First-principles data

(11-20)-oriented ferroelectric lithium metatantalate surface, film thickness 10.4 Å | DFT-PBE | surface energy γ 1.13 J/m²
Cd₂SSe [R3m] | Stillinger-Weber (force field) | V/N 26.2 Å3/atom
Hf₆TaWC₈ [I4/mmm] | PET-OMAD-S (machine-learned potential) | bulk modulus 252 GPa
CaAuAs [P63/mmc], neutral Au vacancy, 24-atom cell, from the pure elements | DFT-PBE (remark: doubtful: it includes the strain energy of another functional's geometry) | defect formation enthalpy ΔHf 0.23 eV
(110)-oriented MoSi2-type Cr₂Al surface, film thickness 10.3 Å | DFT-PBEsol (remark: doubtful) | surface energy γ 2.59 J/m²
Au₂InSn₂Sb [P-4m2] | DFT-PBE | density of electronic states g(E) within roughly 0.4 eV on either side of the Fermi level 0.407 states/eV per atom
Zr₂S₃Te, 2D slab | DFT-PBEsol (remark: doubtful) | WF 5.12 eV
InGaSb₂ [P3m1] | DFT-PBE | bulk modulus 40 GPa
ZrTiN2 [P4/mmm], (110) surface, 4.4 Å film | LDA (VWN) | density of electronic states g(E) within roughly 0.2 eV on either side of the Fermi level 0.538 states/eV per atom
ZrWCO [R3m], Ti-for-Zr substitution (TiZr), substituted fraction x = 1/7 | DFT-PBE | density of electronic states g(E) within roughly 0.4 eV on either side of the Fermi level 0.320 states/eV per atom
TaSe₂ (tantalum(IV) selenide), Bi-for-Se substitution (BiSe) in a sheet, substituted fraction x = 1/24 | DFT-r2SCAN (remark: doubtful) | WF 5.45 eV
CaPbF₄ [R-3m], -1% biaxial epitaxial strain on (0001), i.e. {111} referred to the cubic parent cell | DFT-PBE | computed largest energy gap near the Fermi level 4.496 eV | computed energy gap between occupied and unoccupied states 4.496 eV
WMoS₂Se₂ [P-6m2], Re-for-Mo substitution (ReMo), substituted fraction x = 1/4 | MACE-MPA-0+D3(BJ) (machine-learned potential) | substitution energy 1.18 eV
MgB₂TiO₆ [R-3] | DFT-PBEsol | computed largest energy gap near the Fermi level 2.959 eV | computed energy gap between occupied and unoccupied states 2.959 eV
Y₃Pd₄ [R-3] | r²SCAN+rVV10 | density of electronic states g(E) within roughly 0.4 eV on either side of the Fermi level 0.486 states/eV per atom
Li₂Te (dilithium telluride), slab cut parallel to the (111) plane, ~11 Å thick, outermost Li replaced by In | HSE03 | computed smallest direct gap 2.311 eV